First-principles data

PBE gives rhombohedral Sr3Ga3SiGe2H3 (space group R3) a hole mass (harmonic mean over directions) of 0.268 m_e and an energy of mixing from SrGaGeH and SrGaSiH in the P3m1 structure of -0.104 meV/atom.

PBE+D3(BJ) gives T2-MgAl2C2 (-1.6% biaxial strain in the (11-20) plane) (remark: doubtful) a hole mass (harmonic mean over directions) of 0.627 m_e.

vdW-DF-C09 predicts that BAlP2 (space group P-4m2) has a hole mass (harmonic mean over directions) of 0.322 m_e.

PBEsol predicts that CsBiSe2 (space group R-3m) (on the lattice of TlBiSe2) has a hole mass (harmonic mean over directions) of 0.558 m_e.

BLYP predicts that zincblende BN has a hole mass (harmonic mean over directions) of 0.541 m_e.

GFN1-xTB (tight binding) predicts that cubic BAs (space group F-43m) (+1% biaxial strain in the (001) plane) has a hole mass (harmonic mean over directions) of 0.198 m_e, an energy relative to the unstrained cell of 2.605 meV/atom and a mean in-plane stress, positive in tension of 3.120 GPa.

PBE+D3(BJ) gives hexagonal Na3Sb (space group P63/mmc) (+2% biaxial strain in the (0001) plane) a hole mass (harmonic mean over directions) of 0.182 m_e.

PBE gives tetragonal InAl2P2Sb (space group I-4m2) a hole mass (harmonic mean over directions) of 0.194 m_e.

LDA (VWN) gives wurtzite BeO a hole mass (harmonic mean over directions) of 1.041 m_e.

PBEsol gives B3 BeS (at 9 GPa) a hole mass (harmonic mean over directions) of 0.435 m_e, a shear modulus (Hill average) of 71.96 GPa, a Young's modulus (Hill average) of 182.3 GPa, an elastic constant C11 of 195.9 GPa and an elastic constant C12 of 97.45 GPa.

PBEsol gives Y2ScInN4 (space group P4mm) a hole mass (harmonic mean over directions) of 0.365 m_e, a shear modulus (Hill average) of 88.95 GPa, a Young's modulus (Hill average) of 228.3 GPa, an elastic constant C11 of 336.0 GPa and an elastic constant C12 of 76.55 GPa.

In the lab, unstrained SiC (3C, F-43m) shows a hole mass of 0.45 m_e. revPBE+D3 predicts that 3C-SiC (space group F-43m) (+2% biaxial strain in the (110) plane) has a hole mass (harmonic mean over directions) of 0.503 m_e, an energy relative to the unstrained cell of 14.46 meV/atom and a mean in-plane stress, positive in tension of 10.58 GPa.

In the lab, unstrained PbSe (Fm-3m) shows a hole mass of 0.34 m_e (300 K). WC predicts that rocksalt PbSe (space group Fm-3m) (+3% uniaxial strain along [001]) has a hole mass (harmonic mean over directions) of 0.121 m_e, an energy relative to the unstrained cell of 9.983 meV/atom and a uniaxial stress, positive in tension of 3.448 GPa.

MS2 gives BGaP2 (space group P-4m2) a hole mass (harmonic mean over directions) of 0.278 m_e.

Measurements on CdTe (F-43m) at ambient pressure find a hole mass of 0.63 m_e, a shear modulus of 14.2 GPa and a Young's modulus of 38 GPa (polycrystal, 298 K). Measurements on CdTe (cubic, F-43m) at ambient pressure find a C12 of 36.5 GPa (single crystal, 300 K, ultrasonic or resonance frequency). Measurements on CdTe (zincblende, F-43m) at ambient pressure find a C11 of 53.51 GPa (298 K). PBEsol gives zincblende CdTe (at 1 GPa) a hole mass (harmonic mean over directions) of 0.144 m_e, a shear modulus (Hill average) of 13.65 GPa, a Young's modulus (Hill average) of 37.27 GPa, an elastic constant C11 of 56.89 GPa and an elastic constant C12 of 40.72 GPa.

mBJ predicts that β-cristobalite SiO2 (space group I-42d) (at 2 GPa) (remark: doubtful) has a hole mass (harmonic mean over directions) of 6.830 m_e.

PBE predicts that RbKTe (space group F-43m) (remark: doubtful) has a hole mass (harmonic mean over directions) of 2.540 m_e.

PBE predicts that rhombohedral NaInO2 (space group R-3m) (remark: doubtful) has a hole mass (harmonic mean over directions) of 1.885 m_e.

PBEsol gives tetragonal Al2ScInN4 (space group P4mm) (remark: doubtful) a hole mass (harmonic mean over directions) of 0.542 m_e.

RPBE gives tetragonal YPS4 (space group I-4) a hole mass (harmonic mean over directions) of 0.600 m_e.

Measurements on C (Fd-3m) find a hole mass of 1.1 m_e (diamond, 300 K). revPBE predicts that C (space group Fd-3m) has a hole mass (harmonic mean over directions) of 0.343 m_e.

PBEsol gives O3-NaRhO2 (remark: doubtful) a hole mass (harmonic mean over directions) of 4.713 m_e.

mBJ gives tetragonal LiBeSb (space group P4/nmm) a hole mass (harmonic mean over directions) of 0.257 m_e.

r2SCAN predicts that cristobalite-type BPO4 (space group I-4) (remark: doubtful) has a hole mass (harmonic mean over directions) of 3.613 m_e.

r2SCAN gives TiSiO4 (space group F-43m) (remark: doubtful) a hole mass (harmonic mean over directions) of 1.650 m_e.

r2SCAN gives GeSi3 (space group P3m1) a hole mass (harmonic mean over directions) of 0.214 m_e.

rev-vdW-DF2 gives rock-salt CaO (space group Fm-3m) (+0.8% uniaxial strain along [111]) a hole mass (harmonic mean over directions) of 0.834 m_e, an energy relative to the unstrained cell of 0.532 meV/atom and a uniaxial stress, positive in tension of 1.527 GPa.

PBE predicts that tetragonal BaCu2Se2 (space group I4/mmm) has a hole mass (harmonic mean over directions) of 0.292 m_e.

vdW-DF-cx gives rhombohedral ScInN2 (space group R-3m) a hole mass (harmonic mean over directions) of 0.413 m_e.

r2SCAN gives antifluorite Li2O (remark: doubtful) a hole mass (harmonic mean over directions) of 1.410 m_e.

Experiment gives unstrained ZnO (wurtzite, P63mc) a hole mass of 0.58 m_e. r2SCAN gives wurtzite ZnO (space group P6_3mc) (+2.25% biaxial strain in the (0001) plane) a hole mass (harmonic mean over directions) of 0.554 m_e, an energy relative to the unstrained cell of 8.197 meV/atom and a mean in-plane stress, positive in tension of 4.879 GPa.

PBEsol predicts that rhombohedral NaBiSe2 (space group R-3m) (on the lattice of NaInSe2) has a hole mass (harmonic mean over directions) of 0.900 m_e.